Within r²SCAN, wurtzite ZnO alloyed with Na and Sc at 8.33% and 8.33% of the cation sites, respectively (unstressed, disorder represented by a single Zn40Na4Sc4O48 quasirandom cell) (remark: not checked against measurements) is found to have a static dielectric tensor component ε_11 = ε_22 at constant strain (3 ∥ c) of 8.68 and a clamped static relative permittivity along the c axis of 10.34.
Within r2SCAN ΔSCF on r2SCAN+rVV10 geometries, a surface Cu atom (bonded to 9 Cu, and to N of the adsorbate; 0.4 Å above the adsorbate-free surface's top heavy atom; one of 3 alike) beside intact adsorbed ZrCp(NMe2)3 on bare Cu(111) (coverage 0.67 per nm²) (remark: its lab check passed, but had no case like this) is found to have an E_B(Cu 2p3/2) (E_F = 0, calibrated to one experimental line) of 932.58 eV, a Cu 2p3/2 binding energy shift relative to the substrate peak of -0.22 eV, an initial-state contribution to the Cu 2p3/2 core-level shift relative to the substrate peak of -0.17 eV and a core-hole screening contribution to the Cu 2p3/2 BE shift relative to the substrate signal of -0.05 eV.
Within ωB97M-V/C-PCM//B3LYP-D4, the SiH2(OH)-SiH3 silicon model cluster with its Si-Si bond oxidized by H2O2 + F⁻ in aqueous solution (3 additional explicit water molecules, 1 M preassociated etchant, stepwise oxidation) (remark: this method missed its lab check; the vibrations don't confirm a saddle) is found to have a free energy of TS1 (Si–O formation with H transfer) relative to the isolated reactants at 25 °C of 49.7 kJ mol⁻¹.
Within r2SCAN+rVV10 with HSE06 band edges, Br on Sb's site in Al2SbAs (space group P-4m2) (an ordered alloy, with the pure elements as reservoirs) (remark: not checked against measurements) is found to have a defect formation energy E^f for a mid-gap Fermi level of 0.57 eV and a stable charge state q at midgap E_F of 2 e.
Within optB88-vdW//rev-vdW-DF2, the reaction Mo(PhMe)2* → Mo(cyclo[C(CH2)CHCHCHCHCH])(PhMe)* + H* on Mo(110) precovered with 9.1 O per nm² (1.75 nm² cell) (remark: the same calculation in rev-vdW-DF2 missed its lab check on clean surfaces' barriers; the barrier may be too high, as the path starts above the reactants' lowest state; the layer rearranges into a higher form than its reference, and a lower one may exist; it binds differently on the clean surface; the clean surface's cell may differ in width) is found to have a ΔΔE_TS (covered − clean, each vs. gas phase) of 1.11 eV.
The removal of one surface atom as NO(g) on initially bare NbN(100), after replacing 2.6 N per nm² by O (0.78 nm² cell) was studied in rev-vdW-DF2//r2SCAN+rVV10 (remark: not checked against measurements; a rebuilt layer, which a real surface needn't reach; an upper bound), where its E_removal (easiest site found, any ligands from the surface) equals 7.16 eV.
Within rev-vdW-DF2, a bilayer of MoSSe (S-Mo-Se from the bottom) on MoSSe (Se-Mo-S from the bottom) midway between AbA BcB and AbA CaC stacking (under a vertical pressure of 2 GPa, sites lettered from the bottom, anions in capitals) (remark: not checked against measurements; sensitive to the choice of valence shells) is found to have a H − H(AbA BcB) of 30.10 meV per unit cell and a vertical separation between the closest atomic planes of neighboring layers of 2.891 angstrom.
the reaction Ir(EtCp)(cod)* → Ir(cyclo[CCH2CH2CHCHCH2CH2CH])(EtCp)* + H* on Ir(100) (cod: 1,5-cyclooctadiene) was studied in harmonic transition-state theory on rev-vdW-DF2 (remark: this method missed its lab check on barriers), where its log10 k_f(200 °C) in s⁻¹ equals 7.8, its log10 k_f(300 °C) in s⁻¹ equals 8.8, its log10 k_f(400 °C) in s⁻¹ equals 9.5 and its log10 of the fraction of gas-phase collisions with the surface that lead to reaction at 300 °C equals 0.0.
Within PBEsol on r2SCAN geometries, Au_Ti substitutional defect in amorphous TiB2 (sample mean, one value per site) (remark: not checked against measurements; a learned potential made the glass; other atoms move most in some hops; some hops don't start from their lowest state; some hops end in hardly any well; sites were chosen for an easy hop of the host's atom) is found to have a vacancy-mediated migration barrier into an adjacent Ti vacancy of 0.80 eV.
Within PBEsol, randomly placed Si vacancies in ScSi (space group Cmcm) (6.2 per 100 lattice sites, or 12% of the Si sites, begun with parallel moments) (remark: from only two cells; relaxed without spin) is found to have a crystal density of 3.31 g/cc and a volumetric strain with respect to the ideal crystal with an equal number of sites (error bar of at least 0.5 percentage points) of -1.2 %.
CH2CNH adsorbed on the Co/Si-terminated CoSi2(110) surface was studied in detailed balance with unit sticking on r2SCAN+rVV10//rev-vdW-DF2 (remark: the same calculation in rev-vdW-DF2 missed its lab check on binding energies), where its base-10 logarithm of the desorption rate constant in s⁻¹ at 200 °C equals -9.1, its base-10 logarithm of the desorption rate constant in s⁻¹ at 300 °C equals -4.3 and its base-10 logarithm of the desorption rate constant in s⁻¹ at 400 °C equals -1.0.
The band of the antisymmetric deformation of GeH3 bonded to Ge (mixed with the antisymmetric deformation of GeH3 bonded to Si; 2 modes per cell) at the reacting site after the step Ge2H6(g) → GeH3* + GeH3* (at two bonded surface atoms (bare Si and bare Ge)) on otherwise H-terminated Si(110) (slab model with a cell area of 1.3 nm²) was studied in PBEsol (remark: the product may have lower forms), where its intensity-weighted centroid of the harmonic frequencies equals 829 cm-1.
Within r2SCAN on r2SCAN+rVV10 geometries, a surface Si atom (bonded to 3 N, and to C of the adsorbate; 0.1 Å below the adsorbate-free surface's top heavy atom) beside reacted C2H6 (split into C2H5 (on Si) and H (on N)) on clean β-Si3N4(0001) surface (surface coverage 0.67 nm⁻²) (remark: the surface is metastable, as it has a lower form; other products may be lower) is found to have a ground-state q_Bader(Si) of 2.96 e and a Bader charge on Si in the core-hole state, including the charge of the hole of 2.59 e.
The etch step (*O)2SiF2 + HF(g) + NH3(g) → (*O)SiF3 + *OH + NH3(g) (HF breaking the Si-O back bond, with NH3 as the proton's relay) on a-SiO2 with 4.1 OH/nm² (Si site with initial d(Si–F) = 1.58, 1.58 Å and d(Si–O) = 1.59, 1.61 Å, 1.45 nm² supercell) was studied in r2SCAN+rVV10 (remark: not checked against measurements; a better way to the gas may need less; one patch of a glass that a learned potential made; one site of one small amorphous model; the product is barely a minimum; the reference surface relaxed to a lower form; the surface is metastable, as it has a lower form), where its ΔE_des of the gaseous product equals 0.85 eV.
Mg on the Hf site adjacent to W on the Hf site in ZrHfO4 (space group Pc, monoclinic) (ordered phase of the alloy, minimum-energy defect configuration at each q) was studied in HSE06 (remark: the supercell may bias an open shell's anisotropy; its two charges lie on unlike sites or axes; it may have changed its form; not checked against measurements), where its Fermi level above E_V at which the stable charge state changes between 0 and -1, with +2% biaxial strain in the (001) plane equals 3.545 eV.
a single O adatom on Pt(100) was studied in transition-state theory on r2SCAN+rVV10 (remark: this method missed its lab check on barriers), where its jump rate per path along the easiest diffusion direction at 25 °C equals 1.2e+08 s⁻¹, its jump rate per path along the easiest diffusion direction at 100 °C equals 1.1e+09 s⁻¹, its jump rate per path along the easiest diffusion direction at 250 °C equals 1.2e+10 s⁻¹ and its jump rate per path along the easiest diffusion direction at 400 °C equals 4.9e+10 s⁻¹.
A C atom (bonded to O and 2 C, and to O of the surface) of intact adsorbed acetylacetone (enol) on clean h-La2O3(0001) surface (surface coverage 0.83 nm⁻²) was studied in r2SCAN ΔSCF on r2SCAN+rVV10 geometries (remark: not checked against measurements; at best metastable, as a reacted form is lower; a little less sure, as it converged slowly), where its ΔBE(C 1s) vs. C bound to O and 2 C in Hacac(g), with bonds of 1.31, 1.38 and 1.49 Å to heavy atoms equals -0.59 eV and its final-state (screening) part of the C 1s shift (relative to C bonded to O and 2 C in gaseous Hacac, 1.31, 1.38 and 1.49 Å from its heavy neighbours) equals -1.05 eV.
Within DD-PBE0 on HSE06 geometries, Be on the B site adjacent to a B monovacancy in hexagonal BN (at the measured lattice, charge -1, spin 1/2, about C1 symmetry, nucleus: B with 3 N at 1.42 to 1.50 Å, 4.08 Å from the atom with the most spin) is found to have an isotropic hyperfine parameter a for ¹¹B of 8.99 MHz, an A_dip(¹¹B) (A∥ = A_iso + 2A_dip) of 1.40 MHz, a ¹¹B quadrupolar coupling constant C_Q of 3.23 MHz and a site spin magnetisation (Voronoi-cell integration) of 0.007 electrons.
Within r2SCAN + one-dimensional multiphonon theory with HSE06 coupling, Al on C's site next to a vacancy of C in C (space group Fd-3m) (net spin 1 μB at charge 0 and 2 μB at charge -1) (remark: from an extrapolated curve; other routes probably dominate; such values missed their lab check badly, and real capture can be far faster) is found to have a direct NMP hole capture cross section, 300 K, charge state -1 of 2.1e-21 cm².
As on the O site in monoclinic ZrO2 (O sublattice position coordinated by 3 Zr atoms, mean separation 2.09 Å, total spin magnetization 0 μB (charge state +1), 1 μB (charge state 0), metastable state of the +1 defect) was studied in r²SCAN (remark: it has rearranged away from the named sites; a lower electronic state was found; one charge is never the lowest (negative U); such values missed their lab check), where its reorganization energy in charge state +1, from the optimized geometry of charge state 0 equals 1.58 eV, its Huang–Rhys factor for lattice relaxation after the charge-state change 0 → +1, evaluated in charge state +1 equals 43, its effective mode energy in charge state +1, one-dimensional +1/0 configuration coordinate equals 33 meV, its reorganization energy in charge state 0, from the optimized geometry of charge state +1 equals 1.41 eV, its Huang–Rhys factor for lattice relaxation after the charge-state change +1 → 0, evaluated in charge state 0 equals 56 and its effective mode energy in charge state 0, one-dimensional +1/0 configuration coordinate equals 21 meV.
a slab model of the orthorhombic Pca21 ZrO2 (100) surface (free-standing, 6 cation layers) (1×2 surface cell, polar axis c, bare, 1 Ta and 1 N replacing Zr and O respectively per 51 Å² cell, dopants one cation layer beneath the surface) was studied in r2SCAN+rVV10 (remark: this method missed its lab check; the doped film is only metastable; the doped film is only metastable with the dopants in the middle), where its segregation energy from the film center, negative if favorable equals -0.152 eV per Ta.
the reaction Hf(CH3O)(MeCp)2(CH3)(g) + 2 SiH4(g) → HfSi2(s) + cyclo[C(CH2)CHCHCHCH](g) + 7/2 C2H2(g) + CO(g) + 15/2 H2(g) was studied in rev-vdW-DF2 (remark: this method missed its lab check, putting depositions too far uphill), where its electronic energy change of the reaction, ΔE equals 12.94 eV, its ΔG_rxn (200 °C, each gas at 1 bar) equals 5.23 eV, its ΔG_rxn (300 °C, each gas at 1 bar) equals 3.88 eV and its ΔG_rxn (400 °C, each gas at 1 bar) equals 2.51 eV.
Ru (space group Fm-3m) (in tension along [211], other stresses relaxed) was studied in r²SCAN (remark: past the first instability in r2SCAN), where its smallest Christoffel matrix eigenvalue ρv² over all directions at 7.5% tensile strain equals 101.4 GPa, its smallest Christoffel matrix eigenvalue ρv² over all directions at 10% tensile strain equals 89.9 GPa and its smallest Christoffel matrix eigenvalue ρv² over all directions at 17.5% tensile strain equals 22.1 GPa.
Within HSE06 on r2SCAN geometries, an In atom (bonded to 5 O; 3.30 Å from the defect) at an O vacancy (charge +2; the missing O was bonded to 2 In, 1 Ga and 1 Zn; nearest metals Ga at 2.1 Å, Zn at 2.4 Å, In at 2.4 Å, In at 2.7 Å and Ga at 3.0 Å) in amorphous InGaZnO_x (In/Ga/Zn molar ratio 2/1/2) (remark: such values missed their lab check, which had only other elements; a learned potential made the glass; includes a lasting rearrangement of the glass) is found to have a ¹¹⁵In NMR quadrupolar coupling parameter C_Q of 170 MHz.